Simulation summary

Task: estimate the r2SCAN+rVV10 result for Si₂Te₃ (P-31m, no. 162).
Answer: density of states within about 0.2 eV of the Fermi level 0.351 states/eV per atom

Q: What does LAK give for the (001) surface of Li9BiSb2 (Immm) (20.8 Å film)?
A: The electron affinity is 2.9 eV.